{"formula": "TaAu4", "sg": "I4/mmm", "xc": "r2SCAN", "electronic density of states N(E_F) with SO coupling [per eV per atom]": 0.41}
{"formula": "RbLaTeBr2", "sg": "Cmcm", "xc": "r²SCAN+rVV10", "heat of formation [eV/atom]": -1.98}
{"formula": "Na4Si23", "sg": "Pm-3n", "xc": "r2SCAN", "ε_1 at 633 nm": 9.8, "optical dielectric constant (imaginary part, 633 nm)": 1.9}
{"formula": "Ca4MnFe3O10", "sg": "P21/c", "xc": "r²SCAN+U", "heat of formation [eV/atom]": -2.50}